Computed values

crystal & space group & method & calculated smallest direct gap [eV] & expt. \\
\hline
orthorhombic GeO2 & C2221 & GLLB-SC & 6.444 & GeO2 (rutile, P42/mnm): band gap = 4.6 eV \\